First-principles data

| compound | space group | theory | result |
|---|---|---|---|
| VCuZn2 | P4/mmm | DFT-r2SCAN | principal EFG component Vzz at the V site 1.07 ×10²¹ V/m²; vanadium electric field gradient (EFG) asymmetry parameter 0.00; magnitude of the V quadrupole coupling constant 1.35 MHz; maximum vanadium nuclear quadrupole resonance (NQR) frequency 0.289 MHz; principal EFG component Vzz at the Cu site 2.42 ×10²¹ V/m²; copper electric field gradient (EFG) asymmetry parameter 0.00 |
| C15H11ClO2 | P-1 | r2SCAN+rVV10 | principal EFG component Vzz at the Cl site 34.2 ×10²¹ V/m²; chlorine electric field gradient (EFG) asymmetry parameter 0.16; magnitude of the Cl quadrupole coupling constant 67.6 MHz; maximum chlorine nuclear quadrupole resonance (NQR) frequency 34.0 MHz |
| Ca6RhSr | C2/c | DFT-r2SCAN | principal EFG component Vzz at the Sr site -0.64 ×10²¹ V/m²; strontium electric field gradient (EFG) asymmetry parameter 0.94; magnitude of the Sr quadrupole coupling constant 4.75 MHz; maximum strontium nuclear quadrupole resonance (NQR) frequency 0.732 MHz; principal EFG component Vzz at the Rh site 0.94 ×10²¹ V/m²; rhodium electric field gradient (EFG) asymmetry parameter 0.82 |
| GaPdRuZn | Pmmm | DFT-r2SCAN | principal EFG component Vzz at the Ru site 2.75 ×10²¹ V/m²; ruthenium electric field gradient (EFG) asymmetry parameter 0.98; magnitude of the Ru quadrupole coupling constant 30.6 MHz; maximum ruthenium nuclear quadrupole resonance (NQR) frequency 8.13 MHz; principal EFG component Vzz at the Pd site 5.05 ×10²¹ V/m²; palladium electric field gradient (EFG) asymmetry parameter 0.81 |
| Au3CaGe | I4mm | DFT-r2SCAN | principal EFG component Vzz at the Ca site -0.03 ×10²¹ V/m² |
| Ag3F7Fe | Cm | r2SCAN+U | principal EFG component Vzz at the Fe site 2.21 ×10²¹ V/m²; iron electric field gradient (EFG) asymmetry parameter 0.95 |
| C11H10Br2N4 | C2/c | r2SCAN+rVV10 | principal EFG component Vzz at the Br site 75.8 ×10²¹ V/m²; bromine electric field gradient (EFG) asymmetry parameter 0.02; magnitude of the Br quadrupole coupling constant 566 MHz; maximum bromine nuclear quadrupole resonance (NQR) frequency 283 MHz |
| K2Ag2GeSe4 | Fddd | r2SCAN+rVV10 | principal EFG component Vzz at the Ge site -1.12 ×10²¹ V/m²; germanium electric field gradient (EFG) asymmetry parameter 0.11; magnitude of the Ge quadrupole coupling constant 5.30 MHz; maximum germanium nuclear quadrupole resonance (NQR) frequency 0.883 MHz; principal EFG component Vzz at the Se site 29.7 ×10²¹ V/m²; selenium electric field gradient (EFG) asymmetry parameter 0.75 |
| IrNi2Zn8 | C2/m | DFT-r2SCAN | principal EFG component Vzz at the Ni site 1.20 ×10²¹ V/m²; nickel electric field gradient (EFG) asymmetry parameter 0.65; magnitude of the Ni quadrupole coupling constant 4.71 MHz; maximum nickel nuclear quadrupole resonance (NQR) frequency 2.51 MHz |
| Ga2NiPd | P2_1 | DFT-r2SCAN | principal EFG component Vzz at the Ni site 0.57 ×10²¹ V/m²; nickel electric field gradient (EFG) asymmetry parameter 0.75; magnitude of the Ni quadrupole coupling constant 2.25 MHz; maximum nickel nuclear quadrupole resonance (NQR) frequency 1.23 MHz; principal EFG component Vzz at the Pd site 1.01 ×10²¹ V/m²; palladium electric field gradient (EFG) asymmetry parameter 0.82 |
| MgZn13 | Fm-3c | DFT-r2SCAN | principal EFG component Vzz at the Mg site 0.00 ×10²¹ V/m² |
| Sr5Zn2Bi | I4/mcm | DFT-r2SCAN | principal EFG component Vzz at the Zn site 1.95 ×10²¹ V/m²; zinc electric field gradient (EFG) asymmetry parameter 0.11; magnitude of the Zn quadrupole coupling constant 5.76 MHz; maximum zinc nuclear quadrupole resonance (NQR) frequency 1.72 MHz; principal EFG component Vzz at the Bi site 14.1 ×10²¹ V/m²; bismuth electric field gradient (EFG) asymmetry parameter 0.00 |
| Bi2PZr6 | P-62m | DFT-r2SCAN | principal EFG component Vzz at the Bi site 3.46 ×10²¹ V/m²; bismuth electric field gradient (EFG) asymmetry parameter 0.00; magnitude of the Bi quadrupole coupling constant 35.3 MHz; maximum bismuth nuclear quadrupole resonance (NQR) frequency 5.89 MHz; principal EFG component Vzz at the P site -2.02 ×10²¹ V/m²; phosphorus electric field gradient (EFG) asymmetry parameter 0.00 |
| BaGaBi2 | P4/mmm | r2SCAN+rVV10 | principal EFG component Vzz at the Ba site -2.35 ×10²¹ V/m²; barium electric field gradient (EFG) asymmetry parameter 0.00; magnitude of the Ba quadrupole coupling constant 13.4 MHz; maximum barium nuclear quadrupole resonance (NQR) frequency 6.70 MHz; principal EFG component Vzz at the Ga site 3.10 ×10²¹ V/m²; gallium electric field gradient (EFG) asymmetry parameter 0.00 |
| BaFeNpO5 | C2/c | r2SCAN+U | principal EFG component Vzz at the Ba site 19.8 ×10²¹ V/m²; barium electric field gradient (EFG) asymmetry parameter 0.18; magnitude of the Ba quadrupole coupling constant 113 MHz; maximum barium nuclear quadrupole resonance (NQR) frequency 56.9 MHz; principal EFG component Vzz at the Fe site -14.6 ×10²¹ V/m²; iron electric field gradient (EFG) asymmetry parameter 0.26 |
| CuSn(PO4)2 | P21/m | r2SCAN+U | principal EFG component Vzz at the Cu site 17.8 ×10²¹ V/m²; copper electric field gradient (EFG) asymmetry parameter 0.61; magnitude of the Cu quadrupole coupling constant 94.7 MHz; maximum copper nuclear quadrupole resonance (NQR) frequency 50.2 MHz; principal EFG component Vzz at the Sn site 10.1 ×10²¹ V/m²; tin electric field gradient (EFG) asymmetry parameter 0.41 |
| MnRh2Te4 | Fd-3m | r2SCAN+rVV10 | principal EFG component Vzz at the Mn site 0.00 ×10²¹ V/m²; principal EFG component Vzz at the Rh site -3.85 ×10²¹ V/m²; rhodium electric field gradient (EFG) asymmetry parameter 0.00; principal EFG component Vzz at the Te site -1.85 ×10²¹ V/m²; tellurium electric field gradient (EFG) asymmetry parameter 0.00 |
| Ag5Ba2Ge3 | P-4m2 | DFT-r2SCAN | principal EFG component Vzz at the Ba site -1.55 ×10²¹ V/m²; barium electric field gradient (EFG) asymmetry parameter 0.79; magnitude of the Ba quadrupole coupling constant 8.84 MHz; maximum barium nuclear quadrupole resonance (NQR) frequency 4.86 MHz |
| CuS3Zr | P2_1/m | DFT-r2SCAN | principal EFG component Vzz at the Cu site -4.11 ×10²¹ V/m²; copper electric field gradient (EFG) asymmetry parameter 0.68; magnitude of the Cu quadrupole coupling constant 21.9 MHz; maximum copper nuclear quadrupole resonance (NQR) frequency 11.8 MHz; principal EFG component Vzz at the Zr site 4.22 ×10²¹ V/m²; zirconium electric field gradient (EFG) asymmetry parameter 0.29 |
| MgAgZn | Immm | DFT-r2SCAN | principal EFG component Vzz at the Zn site 4.31 ×10²¹ V/m²; zinc electric field gradient (EFG) asymmetry parameter 0.27; magnitude of the Zn quadrupole coupling constant 12.7 MHz; maximum zinc nuclear quadrupole resonance (NQR) frequency 3.77 MHz |
| NaMgAs | P4/nmm | DFT-r2SCAN | principal EFG component Vzz at the Na site -0.30 ×10²¹ V/m²; sodium electric field gradient (EFG) asymmetry parameter 0.00; magnitude of the Na quadrupole coupling constant 0.752 MHz; maximum sodium nuclear quadrupole resonance (NQR) frequency 0.376 MHz; principal EFG component Vzz at the Mg site 0.36 ×10²¹ V/m²; magnesium electric field gradient (EFG) asymmetry parameter 0.00 |
| Ag4Au3Sn2 | C2/m | DFT-r2SCAN | principal EFG component Vzz at the Sn site -7.39 ×10²¹ V/m²; tin electric field gradient (EFG) asymmetry parameter 0.78 |
| Ti2NbPt9 | P4/mmm | DFT-r2SCAN | principal EFG component Vzz at the Ti site -0.34 ×10²¹ V/m²; titanium electric field gradient (EFG) asymmetry parameter 0.00; magnitude of the Ti quadrupole coupling constant 2.06 MHz; maximum titanium nuclear quadrupole resonance (NQR) frequency 0.441 MHz; principal EFG component Vzz at the Nb site 1.42 ×10²¹ V/m²; niobium electric field gradient (EFG) asymmetry parameter 0.00 |
| C2H10Li2N2O8S2 | C2/c | r2SCAN+rVV10 | principal EFG component Vzz at the N site 2.45 ×10²¹ V/m²; nitrogen electric field gradient (EFG) asymmetry parameter 0.24; magnitude of the N quadrupole coupling constant 1.21 MHz; maximum nitrogen nuclear quadrupole resonance (NQR) frequency 0.980 MHz; principal EFG component Vzz at the S site -2.19 ×10²¹ V/m²; sulfur electric field gradient (EFG) asymmetry parameter 0.17 |
| BrLa6N3S4 | Pnma | DFT-r2SCAN | principal EFG component Vzz at the Br site -4.08 ×10²¹ V/m²; bromine electric field gradient (EFG) asymmetry parameter 0.81; magnitude of the Br quadrupole coupling constant 30.4 MHz; maximum bromine nuclear quadrupole resonance (NQR) frequency 16.8 MHz |
| Sr6Sn2Ge | P-62m | DFT-r2SCAN | principal EFG component Vzz at the Sn site 3.72 ×10²¹ V/m²; tin electric field gradient (EFG) asymmetry parameter 0.00; principal EFG component Vzz at the Ge site -7.04 ×10²¹ V/m²; germanium electric field gradient (EFG) asymmetry parameter 0.00; magnitude of the Ge quadrupole coupling constant 33.4 MHz; maximum germanium nuclear quadrupole resonance (NQR) frequency 5.56 MHz |
| LaMg2Pd | Cmcm | DFT-r2SCAN | principal EFG component Vzz at the La site 5.41 ×10²¹ V/m²; lanthanum electric field gradient (EFG) asymmetry parameter 0.26; magnitude of the La quadrupole coupling constant 27.0 MHz; maximum lanthanum nuclear quadrupole resonance (NQR) frequency 5.74 MHz; principal EFG component Vzz at the Mg site -0.62 ×10²¹ V/m²; magnesium electric field gradient (EFG) asymmetry parameter 0.53 |
| GaTa | Cmcm | DFT-r2SCAN | principal EFG component Vzz at the Ta site 5.55 ×10²¹ V/m²; tantalum electric field gradient (EFG) asymmetry parameter 0.29; magnitude of the Ta quadrupole coupling constant 425 MHz; maximum tantalum nuclear quadrupole resonance (NQR) frequency 90.4 MHz; principal EFG component Vzz at the Ga site 0.39 ×10²¹ V/m²; gallium electric field gradient (EFG) asymmetry parameter 0.84 |
| Pb3TeO4I2 | Amm2 | DFT-r2SCAN | principal EFG component Vzz at the Te site -40.8 ×10²¹ V/m²; tellurium electric field gradient (EFG) asymmetry parameter 0.01; principal EFG component Vzz at the O site 8.65 ×10²¹ V/m²; oxygen electric field gradient (EFG) asymmetry parameter 0.17; magnitude of the O quadrupole coupling constant 5.36 MHz; maximum oxygen nuclear quadrupole resonance (NQR) frequency 1.60 MHz |
| AlCuZn | P2_1/m | DFT-r2SCAN | principal EFG component Vzz at the Cu site 0.64 ×10²¹ V/m²; copper electric field gradient (EFG) asymmetry parameter 0.32; magnitude of the Cu quadrupole coupling constant 3.39 MHz; maximum copper nuclear quadrupole resonance (NQR) frequency 1.73 MHz; principal EFG component Vzz at the Zn site 2.56 ×10²¹ V/m²; zinc electric field gradient (EFG) asymmetry parameter 0.46 |
| F6FeMn2 | P4_2/mnm | r2SCAN+U | principal EFG component Vzz at the Mn site 3.07 ×10²¹ V/m²; manganese electric field gradient (EFG) asymmetry parameter 0.40; magnitude of the Mn quadrupole coupling constant 24.5 MHz; maximum manganese nuclear quadrupole resonance (NQR) frequency 7.13 MHz; principal EFG component Vzz at the Fe site 18.1 ×10²¹ V/m²; iron electric field gradient (EFG) asymmetry parameter 0.28 |
| Gd2Ge3Zn6 | P-62m | DFT-r2SCAN | principal EFG component Vzz at the Gd site -5.55 ×10²¹ V/m²; gadolinium electric field gradient (EFG) asymmetry parameter 0.00; magnitude of the Gd quadrupole coupling constant 170 MHz; maximum gadolinium nuclear quadrupole resonance (NQR) frequency 85.2 MHz; principal EFG component Vzz at the Ge site 3.70 ×10²¹ V/m²; germanium electric field gradient (EFG) asymmetry parameter 0.32 |